compound; space group; method; calculated band-gap energy (incl. SOC) [eV]
SrBa8B6N12; Pm-3m; HSE06; 3.15